Simulation summary

Compound, Symmetry, Method, Incompressibility [GPa]
praseodymium orthoborate, Pnma, r²SCAN+rVV10, 125
EuCd2Sb2 (europium cadmium antimonide), P-3m1, r²SCAN, 43